{"formula": "RhSr₂", "sg": "Fm-3m, No. 225", "xc": "r2SCAN", "optical reflectivity R at 450 nm [%]": 48, "optical reflectivity R at 550 nm [%]": 51, "optical reflectivity R at 633 nm [%]": 56, "optical reflectivity R at 650 nm [%]": 56}